parallel bilayer of Bi2Se3 with its upper layer shifted 1/6 of the cell's long diagonal from AbCaB BcAbC stacking, sites lettered from the bottom, anions in capitals, AbCaB CaBcA is at 1/3
functional: r2SCAN+rVV10
remark: not checked against measurements
energy relative to AbCaB CaBcA stacking: 77.50 meV per unit cell
interlayer spacing between the facing atomic planes: 3.376 Å

parallel bilayer of Sb2Te3 in AbCaB BcAbC stacking, atomic planes listed from the bottom, A/B/C for anions and a/b/c for cations
functional: LDA
remark: not checked against measurements
energy relative to AbCaB CaBcA stacking: 198.67 meV per unit cell
interlayer spacing between the facing atomic planes: 3.688 Å